First-principles data

Crystal & Symmetry & Case & Theory & Remark & Result \\
\hline
CH$_{3}$F adsorbed on the Al/Co termination of CoAl(110) & - & - & optB88-vdW//rev-vdW-DF2 & the same calculation in rev-vdW-DF2 missed its lab check & adsorption energy E$_{ads}$ (negative = bound) -0.27 eV; ΔE$_{f}$ (vs. CH$_{4}$(g), HF(g), H$_{2}$(g)) 0.81 eV \\
a-HfO$_{2}$-coated a-In$_{3}$GaZn$_{2}$O$_{8}$ & - & Hf atom (bonded to 6 O at 1.98 to 2.22 Å; 5.5 Å into the amorphous HfO2 from the interface) in a stack & HSE06 ΔSCF & atoms' shifts narrowly missed their lab check; one small model of the interface; the frozen core made Hf's shifts 21% too large in test molecules & Hf 4f core-level shift with respect to the mean binding energy in the a-HfO$_{2}$ interior 0.02 eV \\
clean Ru(0001) & - & inhibitor layer of FC6H4NH2 (bound by FC6H4NH2 → C6H5NF* + ½ H2), 1.57 nm² surface unit cell & r2SCAN+rVV10 & this method missed its lab check on layers' densities and losses & areal density at saturation (limit: no sites left, or further molecules bound more than 2.0 eV less strongly than the first) 2.5 molecules per nm² \\
InGaZnO$_{4}$ in the amorphous state & - & O atom (bonded to 3 Ga; 2.92 Å from the defect) at an O vacancy (charge 0; the missing O was bonded to 2 Ga and 1 Zn; nearest metals Ga at 2.3 Å, Zn at 2.7 Å, Ga at 3.1 Å, Ga at 3.2 Å and Zn at 3.5 Å) & LAK on r2SCAN geometries & such values missed their lab check; a learned potential made the glass; includes a lasting rearrangement of the glass & ¹⁷O NMR quadrupolar coupling parameter C_Q 5.05 MHz \\
the reaction Ti(CH3CH(CH3)O)(NH2)* → Ti(CH3CH(CH3)OH)(NH)* on N/Ti-terminated TiN(100) & - & - & RPBE//rev-vdW-DF2 & this method puts whole depositions too far uphill & reaction energy for separately adsorbed reactants and products 1.82 eV \\
H in an interstitial site at the (101) twin boundary of MnP-structured NiSi & - & areal solute density 1/1.01 nm⁻² & RPBE & not checked against measurements & segregation energy for the energetically preferred site, interstitial solute in bulk NiSi as reference (negative = stable segregation) -0.68 eV \\
*CH$_{3}$OH → *CH$_{3}$O + *H on Mo(110) predosed with fluorine to 7.1 atoms nm⁻² & - & 1.12 nm² surface supercell & optB88-vdW//rev-vdW-DF2 & the same calculation in rev-vdW-DF2 missed its lab check on clean surfaces' barriers; the barrier may be too high, as the path starts above the reactants' lowest state; the layer rearranges into a higher form than its reference, and a lower one may exist & activation energy (E$_{a}$) relative to the adsorbed reactant state 0.64 eV; reverse activation energy relative to the separately adsorbed products 1.71 eV; ΔE$_{TS}$ relative to the clean surface (gas-phase reference for both) 0.25 eV \\
unsupported 2-cation-layer HfO$_{2}$ (100) slab cleaved from the monoclinic P21/c phase & - & before adsorption & HSE06 on r2SCAN+rVV10 geometries & not checked against measurements; the k-mesh can miss a band edge & electron affinity measured from the bulk E$_{C}$ to the mean of the two surface vacuum levels 2.79 eV \\
sphalerite-type GaN with Hf occupying 12.5% of the cation sublattice and compensating vacancies occupying 4.17% of it & - & stress-free, Ga$_{40}$Hf$_{6}$N$_{48}$ SQS supercell, one configuration & r²SCAN & not checked against measurements & total energy relative to the wurtzite structure 45.7 meV per formula unit \\
interstitial N at the coincidence interface of Al3Sc(111) with Si-terminated 3C-SiC(111) & - & 1 solute per 1.16 nm², 4:13 surface unit cell match, twist angle 13.9°, SiC strain 4.1% and 4.1% & GGA-PBEsol & the same calculation in r2SCAN missed its lab check; an idealized interface, with no sites tried inside the SiC; the conductor would break within itself first & Rice-Wang change in work of separation per solute atom, solute on the Al$_{3}$Sc fracture surface (negative if embrittling) 1.02 eV \\
Hf$_{3}$Ni$_{4}$Ge$_{4}$ & Immm & r2SCAN-relaxed structure, a < b < c & HSE06 + Boltzmann transport with a constant mean free path & the same calculation in r2SCAN missed its lab check; so anisotropic that a polycrystal's value can lie far from the mean & 1/(e·abs(mean R$_{H}$)) at 295 K 0.813 ×10²² cm⁻³; μ$_{Hall}$/ℓ (T = 295 K, MFP ℓ in nm) 2.22 cm²/(V s) \\
clean Co(0001) & - & reaction Hf(NMe2)4 → C8H23HfN4* + H* (by C-H scission; Hf(NMe2)4 = tetrakis(dimethylamido)hafnium) at a full inhibitor layer of ethanol (bound by EtOH → C2H5O* + ½ H2; 5.4 per nm²), less one molecule per cell,, 1.47 nm² supercell, gas pressure 10 Pa & transition-state theory on rev-vdW-DF2//r2SCAN+rVV10 & not checked against measurements; assumes that the H is carried off; the reference layer relaxed to a lower form; with estimated vibrations & log10 of the net rate per site in s⁻¹ at 150 °C, ignoring competing reactions -15.7; log10 of the net rate per site in s⁻¹ at 250 °C, ignoring competing reactions -13.7; log10 of the net rate per site in s⁻¹ at 350 °C, ignoring competing reactions -12.3 \\
H-terminated Si(111) & - & reaction SiHSiH3(g) + H* → SiH2(SiH3)* (insertion in a surface bond) at a surface Si atom, surface cell area 1.15 nm² & ωB97M-V//r2SCAN+rVV10 with a CCSD(T) cluster correction & not checked against measurements; a structure isn't fully relaxed & reaction energy from separated reactants to product -2.88 eV \\
the gas-phase dissociation B(OiPr)2 → B(OiPr) + OiPr & - & - & PBE0-D3(BJ)//ωB97X-D3(BJ) & not checked against measurements & 0 K bond dissociation energy 3.80 eV \\
amorphous InZnO_x (In/Zn = 1/2) & - & O atom (bonded to 2 In and 2 Zn at 1.92 to 2.16 Å), no defects, quench #1 & HSE06 on r2SCAN geometries & such values missed their lab check; a learned potential made the glass & ¹⁷O NMR quadrupolar coupling parameter C_Q 1.97 MHz \\
amorphous In-Ga oxide (In:Ga = 1:5) & - & In atom (bonded to 6 O at 2.05 to 2.36 Å), defect-free, quenched sample 1 & LAK on r2SCAN geometries & such values missed their lab check, which had only other elements; a learned potential made the glass & C_Q (e²qQ/h) of ¹¹⁵In 285 MHz \\